Computed values

Task: estimate the DFT (PBEsol) result for SrHfPd2 in P4/mmm.
Answer: room-temperature resistivity 15.1 μΩ-cm

Task: estimate the GFN1-xTB (tight binding) result for MnP-type nickel monosilicide in Pnma, No. 62 (remark: doubtful: it relaxed to a cell whose proportions differ from the given one's by over 8%).
Answer: lowest ω_opt(Γ) (< 0 if imaginary) 74.46 1/cm

Task: estimate the RS-DDH result for Zn2Si2PAs3 in C2.
Answer: calculated band gap E_g 1.68 eV

Task: estimate the HISS+SOC result for BaLa2O6Sn in R3, No. 146.
Answer: calculated band gap E_g 5.54 eV

Task: estimate the DFT (PBEsol) result for lanthanum lutetium oxide in P-6m2, No. 187.
Answer: m_e* 0.50 m_0

Q: What does rVV10 give for AuO4Sb in C2/c, No. 15?
A: The Θ_D (elastic) is 227.7 K.

Q: What does DFT (LDA) give for ordered Sn0.5Ge0.4Si0.1 in Imm2, No. 44 (+1.5% shear strain between [001] and [100])?
A: The average DOS within approximately ±0.2 eV of the Fermi level is 0.074 states/eV per atom, the elastic strain energy is 0.731 meV/atom and the shear stress component is 0.564 GPa.

Task: estimate the DFT (r2SCAN) result for Co2Ge2La in I4/mmm, No. 139 (on the lattice of LaAu2Ge2).
Answer: average DOS within approximately ±0.2 eV of the Fermi level 0.587 states/eV per atom, spin polarisation in the vicinity of the Fermi level -16.00 % and largest single-site spin moment (m_max) 1.595 μB

Q: What does MACE-MPA-0 (machine-learned potential) give for Bi4MgO8 in P-1, No. 2?
A: The heat of formation is -1.47 eV/atom.

Task: estimate the DFT (PBEsol) result for Cu2Zn4GeSi in P-6m2.
Answer: calculated band gap E_g 0.00 eV

Q: What does r2SCAN+SOC give for Ca3Sn in Pm-3m, No. 221?
A: The heat of formation is -0.52 eV/atom.

Q: What does hybrid DFT (HSE06) give for Ag2AlAsS4 in P1, No. 1?
A: The calculated band gap E_g is 1.92 eV.

Task: estimate the DFT (LDA) result for AlBrI2 in Cm, No. 8 (remark: without LO-TO splitting).
Answer: top zone-centre optical mode 432 1/cm

Task: estimate the SevenNet-0 (machine-learned potential) result for MoRu4Sc3 in P4/mmm, No. 123.
Answer: lowest ω_opt(Γ) (< 0 if imaginary) 53.63 1/cm

Task: estimate the r2SCAN+D3(BJ)+SOC result for Heusler HfPd2Sn (-1.6% biaxial strain in the (001) plane).
Answer: average DOS within approximately ±0.2 eV of the Fermi level 0.369 states/eV per atom, mean Fermi speed 5.428 10⁵ m/s, elastic strain energy -0.924 meV/atom and mean in-plane stress σ_∥ (positive = tensile) 0.447 GPa

Task: estimate the DFT (r2SCAN) result for AsBiGa2 in P-4m2, No. 115.
Answer: ρ 6.473 g cm⁻³, average nearest-neighbor distance ⟨d_NN⟩ 2.563 Å, unit-cell parameter a 4.241 Å, c lattice constant 6.040 Å and mean distance between the bismuth site and the 4 closest atoms 2.692 Å

Q: What does GFN1-xTB (tight binding) give for S6SeTeW4 in Cm, No. 8 (remark: doubtful: it relaxed to a cell whose proportions differ from the given one's by over 8%)?
A: The volume is 17.6 Å³ per atom.

Q: What does r2SCAN+SOC give for SbVZr in I4/mmm, No. 139?
A: The heat of formation is -0.54 eV/atom.

Task: estimate the DFT (LDA) result for TaNb2Au6 in R-3m.
Answer: polycrystalline longitudinal elastic wave velocity v_l 4.373 km s⁻¹, shear sound speed (polycrystalline) 2.153 km s⁻¹ and Θ_D (elastic) 283.0 K

Q: What does MVS give for MgO4Sn3 in I4mm, No. 107 (remark: doubtful)?
A: The m_e* is 0.29 m_0.

Q: What does HSEsol give for chalcopyrite CuGaSe2 in I-42d (+0.75% biaxial strain in the (110) plane)?
A: The calculated E_g (direct) is 1.359 eV, the elastic strain energy is 1.063 meV/atom and the mean in-plane stress σ_∥ (positive = tensile) is 0.645 GPa.
As measured, unstrained CuGaSe2 (chalcopyrite, I-42d) has a band gap of 1.68 eV.

Task: estimate the optB88-vdW result for antiperovskite Ca3SnO in Pm-3m (+0.75% biaxial strain in the (111) plane) (remark: without LO-TO splitting).
Answer: top zone-centre optical mode 296 1/cm

Q: What does HLE17 give for CuPPtSe2 in Cmc21, No. 36 (on the lattice of PtCuPS2)?
A: The average DOS within approximately ±0.2 eV of the Fermi level is 0.087 states/eV per atom.

Q: What does hybrid DFT (HSE06) give for Cu8Ge in I4/mmm, No. 139?
A: The heat of formation is -0.01 eV/atom.